Computed values

## monoclinic Nb2NAsO in #10, P = 6 GPa
DFT-PBEsol results
volume: 17.3 Å3/atom

## Cd4SeTe3 in R3m
Stillinger-Weber (force field) results
volume: 32.3 Å3/atom